A neutral missing O atom (v_{O}) in MgHf(BO3)2 (R-3, #148) was studied in r2SCAN with the RPA's correction, where its V_O formation energy (RPA-corrected) equals 6.97 eV.